When Sn5O6 [P2_1/c] is calculated with r2SCAN + spin-orbit coupling, the relaxation-time-normalized electrical conductivity of the undoped crystal at 900 K is 0.00019 ×10¹⁸ per Ω m s.